{"formula": "hydroxylated wz-ZnO(0001) (5.6 μ-OH nm⁻²)", "case": "surface O atom (bonded to H and Zn, and to Sn of the adsorbate; accepting an H bond from O, donating an H bond to O; 0.7 Å above the adsorbate-free surface's top heavy atom) beside the adsorbed product of the step O-Sn(iPr)(NMe2)2* + H2O → O-Sn(iPr)(NMe2)(OH)* + HNMe2 (earlier: Sn(iPr)(NMe2)3 binds at O-H and loses NMe2 as HNMe2), adsorbate coverage of 0.92 per nm²", "xc": "r2SCAN ΔSCF on r2SCAN+rVV10 geometries", "remark": "its lab check passed, but had no case like this; the slab has an unscreened polarization field; the product may have lower forms", "final-state term of ΔE_B(O 1s) relative to the substrate peak [eV]": 0.92}